Formula, Space group, System, Theory, Result, observed
HfNi3, R-3m, -, r2SCAN+rVV10, mass density 11.83 g/cm3; energy above the convex hull of competing phases -57 meV atom⁻¹; E_coh per atom 5.86 eV atom⁻¹; density of states at the Fermi energy 0.24 per eV per atom, -
tetragonal Mg7WBe8Si16P32, #82, -, r²SCAN, mass density 2.59 g/cm3; energy above the convex hull of competing phases 95 meV atom⁻¹; E_coh per atom 4.03 eV atom⁻¹, -
UAl4, Imma, -, r²SCAN, mass density 6.04 g/cm3; energy above the convex hull of competing phases -2 meV atom⁻¹; E_coh per atom 4.20 eV atom⁻¹; density of states at the Fermi energy 0.33 per eV per atom, density 6 g/cm³ (293 K)
MgCdS2, I-42d, -, r2SCAN+rVV10, mass density 3.52 g/cm3; energy above the convex hull of competing phases 29 meV atom⁻¹; E_coh per atom 3.54 eV atom⁻¹, -
orthorhombic TiTaN, #31, -, r²SCAN, mass density 10.58 g/cm3; energy above the convex hull of competing phases 42 meV atom⁻¹; E_coh per atom 7.08 eV atom⁻¹; density of states at the Fermi energy 0.25 per eV per atom, -
tetragonal Dy2Cu2Sn, #127, -, r²SCAN, mass density 9.18 g/cm3; energy above the convex hull of competing phases 31 meV atom⁻¹; density of states at the Fermi energy 0.46 per eV per atom, -
cubic Ba2MgMoO6, #225, -, r2SCAN+rVV10, mass density 6.21 g/cm3; energy above the convex hull of competing phases -49 meV atom⁻¹; E_coh per atom 5.90 eV atom⁻¹, -
tetragonal Ga4GeSb2Te, #121, -, r2SCAN+rVV10, mass density 5.48 g/cm3; energy above the convex hull of competing phases 5 meV atom⁻¹; E_coh per atom 3.23 eV atom⁻¹, -
Ag4TeSe5, P-1, -, r2SCAN+rVV10, mass density 6.98 g/cm3; energy above the convex hull of competing phases 56 meV atom⁻¹; E_coh per atom 2.89 eV atom⁻¹, -
monoclinic Th5Co2, #15, -, r²SCAN, mass density 11.61 g/cm3; energy above the convex hull of competing phases 15 meV atom⁻¹; E_coh per atom 5.71 eV atom⁻¹; density of states at the Fermi energy 1.07 per eV per atom, -
monoclinic MgOsO4, #14, -, r²SCAN, mass density 7.13 g/cm3; E_coh per atom 5.26 eV atom⁻¹; density of states at the Fermi energy 0.071 per eV per atom, -
monoclinic Hf15PdSi16, #8, -, r²SCAN, mass density 9.94 g/cm3; energy above the convex hull of competing phases 58 meV atom⁻¹; E_coh per atom 6.23 eV atom⁻¹; density of states at the Fermi energy 0.27 per eV per atom, -
LiCr2B6, P6/mmm, -, r²SCAN, mass density 4.13 g/cm3; energy above the convex hull of competing phases -26 meV atom⁻¹; E_coh per atom 5.44 eV atom⁻¹; density of states at the Fermi energy 0.15 per eV per atom, -
HgIn2Se3, C2/m, -, r2SCAN+rVV10, mass density 5.91 g/cm3; energy above the convex hull of competing phases 56 meV atom⁻¹; E_coh per atom 2.86 eV atom⁻¹, -
tetragonal Hf3Te2, #139, -, rev-vdW-DF2, mass density 10.72 g/cm3; energy above the convex hull of competing phases -14 meV atom⁻¹; density of states at the Fermi energy 0.48 per eV per atom, -
tetragonal Bi15NiV16O64, #119, -, r²SCAN, mass density 6.18 g/cm3; E_coh per atom 5.15 eV atom⁻¹, -
Zn15PtO16, Cm, -, r²SCAN, mass density 6.20 g/cm3; energy above the convex hull of competing phases 97 meV atom⁻¹; E_coh per atom 3.76 eV atom⁻¹, -
γ-Ca2GeO4, -, -, r2SCAN+rVV10, mass density 3.60 g/cm3; energy above the convex hull of competing phases -27 meV atom⁻¹; E_coh per atom 5.69 eV atom⁻¹, "density 3.53 g/cm³ (γ, olivine type)"
cubic Lu3HgN, #221, -, r²SCAN, mass density 12.31 g/cm3; energy above the convex hull of competing phases 16 meV atom⁻¹; E_coh per atom 4.75 eV atom⁻¹; density of states at the Fermi energy 0.09 per eV per atom, -
tetragonal TaTe4, #124, -, r2SCAN+rVV10, mass density 7.80 g/cm3; energy above the convex hull of competing phases 17 meV atom⁻¹; E_coh per atom 3.95 eV atom⁻¹; density of states at the Fermi energy 0.28 per eV per atom, -
monoclinic Tm2Co3Si5, #15, -, r²SCAN, mass density 7.63 g/cm3; energy above the convex hull of competing phases -22 meV atom⁻¹; density of states at the Fermi energy 0.37 per eV per atom, -
Rb2Cd2O3, P21/c, -, r²SCAN, mass density 5.42 g/cm3; energy above the convex hull of competing phases -6 meV atom⁻¹; E_coh per atom 2.98 eV atom⁻¹, -
Cs16LiAg7Nd8Br48, Fm-3m, -, HSEsol, mass density 4.55 g/cm3; energy above the convex hull of competing phases 18 meV atom⁻¹, -
trigonal In36TcTe18Se17, #156, -, r2SCAN+rVV10, mass density 5.70 g/cm3; energy above the convex hull of competing phases 62 meV atom⁻¹; E_coh per atom 3.15 eV atom⁻¹, -
Zr2TiAl3, P63/mmc, -, r²SCAN, mass density 4.67 g/cm3; energy above the convex hull of competing phases 33 meV atom⁻¹; E_coh per atom 4.95 eV atom⁻¹; density of states at the Fermi energy 0.80 per eV per atom, -
rhombohedral La3Ga4, #148, -, r²SCAN, mass density 6.42 g/cm3; energy above the convex hull of competing phases 145 meV atom⁻¹; E_coh per atom 3.91 eV atom⁻¹; density of states at the Fermi energy 0.70 per eV per atom, -
CaYMg6, Amm2, -, r²SCAN, mass density 2.20 g/cm3; energy above the convex hull of competing phases 38 meV atom⁻¹; E_coh per atom 2.12 eV atom⁻¹; density of states at the Fermi energy 0.65 per eV per atom, -
monoclinic Sc3IrC4, #12, -, r²SCAN, mass density 6.71 g/cm3; energy above the convex hull of competing phases -23 meV atom⁻¹; E_coh per atom 6.83 eV atom⁻¹; density of states at the Fermi energy 0.17 per eV per atom, -
monoclinic ZrCu3Si2, #12, -, r²SCAN, mass density 6.70 g/cm3; energy above the convex hull of competing phases 33 meV atom⁻¹; E_coh per atom 4.85 eV atom⁻¹; density of states at the Fermi energy 0.26 per eV per atom, -
cubic Pr7Ni8AlBi8, #216, -, r²SCAN, mass density 9.13 g/cm3; energy above the convex hull of competing phases 162 meV atom⁻¹; density of states at the Fermi energy 0.07 per eV per atom, -
orthorhombic TlHgAsS3, #64, -, r2SCAN+rVV10, mass density 6.36 g/cm3; energy above the convex hull of competing phases 1 meV atom⁻¹; E_coh per atom 2.86 eV atom⁻¹, "TlHgAsS3 (christite, P21/c): density 6.2 g/cm³ (synthetic)"
Ti8BC3, R-3m, no spin, r²SCAN, mass density 4.43 g/cm3; E_coh per atom 6.18 eV atom⁻¹; density of states at the Fermi energy 0.493 per eV per atom, -